Simulation summary

Co1 F6 Ni1 (P2₁/c, monoclinic) by r²SCAN+U => volume 11.2 Å³/atom
Lu2Se3 (Fddd) by DFT (r2SCAN) => formation energy -2.10 eV/atom
Co2 Fe1 V1 (Fm3̄m, cubic) by DFT (r2SCAN) => largest atomic moment 3.13 μB, magnetisation 1.64 T, size of the spin polarisation at Fermi level 41 %, lead of parallel spins over the best other order 119 meV per magnetic atom
H2 Mg1 O4 Si1 (Pm, monoclinic) by r²SCAN+rVV10 => density 3.43 g/cm³, energy above competing phases 113 meV/atom, cohesive energy 5.09 eV/atom; vs experiment: H2 Mg1 O4 Si1 (phase H, Pnnm): density 3.47 g/cm³